Simulation summary

Calculations on ZnF3 (R-3c, no. 167) with r2SCAN yield a μ_0M_s of 0.24 T and a spin polarization at EF of -97 %.

Calculations on GdK3Si2O7 (P6_3/mcm, no. 193) with r2SCAN yield a μ_0M_s of 0.40 T.

Calculations on VO2(M1) (P21/c) with r2SCAN+U yield a μ_0M_s of 0.39 T.

With r2SCAN+U, we obtain for TiSc3O6 (P-1, no. 2) a μ_0M_s of 0.10 T.

With r2SCAN+U, we obtain for Ni2ZnO4 (I4_1/a, no. 88) a μ_0M_s of 0.34 T.